First-principles data

1. alpha-ThSi2-type LaSi2, grain-boundary-free, perfectly rough surfaces (p = 0), orientationally averaged: r2SCAN + a Boltzmann size-effect model (remark: not checked against measurements; its bulk resistivity comes from a calculation that missed its lab check) line resistivity at 295 K (5 nm CD, aspect ratio 1) 51.6 uOhm cm, line resistivity at 295 K (10 nm CD, aspect ratio 1) 36.9 uOhm cm, line resistivity at 295 K (20 nm CD, aspect ratio 1) 29.5 uOhm cm, line resistivity at 295 K (50 nm CD, aspect ratio 1) 25.3 uOhm cm
2. CaAg2Ge2 (space group I4/mmm), monocrystalline with (100) top facet, current flow along [010], zero surface specularity: r2SCAN + a Boltzmann size-effect model (remark: not checked against measurements; its bulk resistivity comes from a calculation that missed its lab check) line resistivity at 295 K (5 nm CD, aspect ratio 1) 50.5 uOhm cm, line resistivity at 295 K (10 nm CD, aspect ratio 1) 31.9 uOhm cm, line resistivity at 295 K (20 nm CD, aspect ratio 1) 22.5 uOhm cm
3. AlB2-type NbB2 (space group P6/mmm), (11-20) top surface, current in that plane and perpendicular to [0001], single crystal with fully diffuse surfaces: r2SCAN + a Boltzmann size-effect model (remark: not checked against measurements; its bulk resistivity comes from a calculation that missed its lab check) line resistivity at 295 K (5 nm CD, aspect ratio 1) 22.2 uOhm cm, line resistivity at 295 K (10 nm CD, aspect ratio 1) 15.9 uOhm cm, line resistivity at 295 K (20 nm CD, aspect ratio 1) 12.7 uOhm cm
4. MoP (space group P-6m2), monocrystalline with (10-11) top facet, current flow in the plane of that facet and normal to [-12-10], zero surface specularity: r2SCAN + a Boltzmann size-effect model (remark: not checked against measurements; its bulk resistivity comes from a calculation that missed its lab check) line resistivity at 295 K (5 nm CD, aspect ratio 1) 32.5 uOhm cm, line resistivity at 295 K (10 nm CD, aspect ratio 1) 21.2 uOhm cm, line resistivity at 295 K (20 nm CD, aspect ratio 1) 15.5 uOhm cm